Sn-doped m-ZrO2 (P21/c), 6.25 cat% Sn (on a (001) polar-phase template at 0% epitaxial strain, in its own energetically favored orientation, one Zr30Sn2O64 quasirandom configuration) was studied in HSE06 on r2SCAN+rVV10 geometries (remark: not checked against measurements), where its HOMO offset relative to the polar Pca2_1 film, with levels aligned at the anions equals -0.07 eV and its CBM relative to the polar Pca21 film's CBM, anion-aligned equals -0.24 eV.
Within HSE06 on r2SCAN+rVV10 geometries, In-doped antipolar orthorhombic Pbca HfO2 with 6.25% In on the cation sites and 1.56% charge-compensating O vacancies on the O sites (on a (001) polar-phase template at -2% epitaxial strain, in its own energetically favored orientation, one Hf30In2O63 quasirandom configuration) (remark: not checked against measurements) is found to have a HOMO offset relative to the polar Pca2_1 film, with levels aligned at the anions of -0.15 eV and a CBM relative to the polar Pca21 film's CBM, anion-aligned of 0.02 eV.
Within HSE06 on r2SCAN+rVV10 geometries, Lu-doped antipolar orthorhombic Pbca ZrO2 with 6.25% Lu on the cation sites and 1.56% charge-compensating O vacancies on the O sites (on a (111) polar-phase template at -2% epitaxial strain, in its own energetically favored orientation, one Zr30Lu2O63 quasirandom configuration) (remark: not checked against measurements) is found to have a HOMO offset relative to the polar Pca2_1 film, with levels aligned at the anions of -0.09 eV and a CBM relative to the polar Pca21 film's CBM, anion-aligned of -0.10 eV.
Within HSE06 on r2SCAN+rVV10 geometries, tetragonal (P42/nmc) ZrO2 with Nd on 6.25% of the cation sites and compensating vacancies on 1.56% of the O sites (clamped to the polar phase's (111) plane at +2% biaxial strain, in its own lowest orientation, one quasi-random Zr30Nd2O63 cell) (remark: not checked against measurements; the tetragonal cell is distorted, and is tetragonal only on average; 4f levels left out) is found to have a HOMO offset relative to the polar Pca2_1 film, with levels aligned at the anions of -0.07 eV and a CBM relative to the polar Pca21 film's CBM, anion-aligned of 0.51 eV.
polar orthorhombic (Pca21) ZrO2 with Ce on 12.5% of the cation sites (clamped to the polar phase's (001) plane at 0% biaxial strain, in its own lowest orientation, one quasi-random Zr28Ce4O64 cell) was studied in HSE06 on r2SCAN+rVV10 geometries (remark: not checked against measurements), where its HOMO offset relative to the polar Pca2_1 film, with levels aligned at the anions equals 0.00 eV and its CBM relative to the polar Pca21 film's CBM, anion-aligned equals 0.00 eV.
Within HSE06 on r2SCAN+rVV10 geometries, antipolar orthorhombic (Pbca) Hf0.5Zr0.5O2 with Ba on 3.12% of the cation sites and compensating vacancies on 1.56% of the O sites (clamped to the polar phase's (001) plane at -3% biaxial strain, in its own lowest orientation, one quasi-random Zr16Hf15BaO63 cell) (remark: not checked against measurements) is found to have a HOMO offset relative to the polar Pca2_1 film, with levels aligned at the anions of -0.23 eV and a CBM relative to the polar Pca21 film's CBM, anion-aligned of -0.16 eV.
Ca-doped antipolar orthorhombic Pbca HfO2 with 6.25% Ca on the cation sites and 3.12% charge-compensating O vacancies on the O sites (on a (001) polar-phase template at 0% epitaxial strain, in its own energetically favored orientation, one Hf30Ca2O62 quasirandom configuration) was studied in HSE06 on r2SCAN+rVV10 geometries (remark: not checked against measurements), where its HOMO offset relative to the polar Pca2_1 film, with levels aligned at the anions equals -0.08 eV and its CBM relative to the polar Pca21 film's CBM, anion-aligned equals 0.05 eV.
ZrO2, o-phase, Pbca, antipolar (film constrained in plane to the (101) net of the polar phase, biaxially strained by 0%, in its own energetically favored orientation) was studied in HSE06 on r2SCAN+rVV10 geometries (remark: not checked against measurements), where its HOMO offset relative to the polar Pca2_1 film, with levels aligned at the anions equals -0.11 eV and its CBM relative to the polar Pca21 film's CBM, anion-aligned equals -0.18 eV.
Within HSE06 on r2SCAN+rVV10 geometries, polar orthorhombic (Pca21) HfO2 with Y on 12.5% of the cation sites and compensating vacancies on 3.12% of the O sites (clamped to the polar phase's (111) plane at 0% biaxial strain, in its own lowest orientation, one quasi-random Hf28Y4O62 cell) (remark: not checked against measurements) is found to have a HOMO offset relative to the polar Pca2_1 film, with levels aligned at the anions of 0.00 eV and a CBM relative to the polar Pca21 film's CBM, anion-aligned of 0.00 eV.